{"compound": "FePt9Ti2", "space_group": "P4/mmm", "method": "optPBE-vdW", "remark": "not the ground state; doubtful: it includes the strain energy of another functional's geometry", "ΔHf [eV/atom]": -0.6}
{"compound": "AgCu3", "space_group": "Pmmn", "method": "PET-OMAD-S (machine-learned potential)", "ΔHf [eV/atom]": 0.0}